{"compound": "Na7Mn2Cl8F3", "space_group": "R-3m", "method": "r2SCAN", "density [g/cm³]": 2.49, "energy above competing phases [meV/atom]": 55, "cohesive energy [eV/atom]": 3.54}